First-principles data

A surface W atom (bonded to H and 10 W, and to C of the adsorbate; level with the adsorbate-free surface's top heavy atom; one of 4 alike) beside reacted HfCp2Me2 (split into C10H10Hf (on W) and 2 × CH3 (on W)) on clean (110) surface of tungsten (adsorbate coverage of 0.88 per nm²) was studied in r2SCAN+rVV10 (remark: other products may be lower), where its internuclear distance of the tungsten-hydrogen bond equals 2.00 angstrom, its length of the shortest tungsten–tungsten bond equals 2.69 angstrom, its max. W-W bond distance equals 3.18 angstrom and its interatomic distance of the W-C bond (substrate to adsorbate) equals 2.40 angstrom.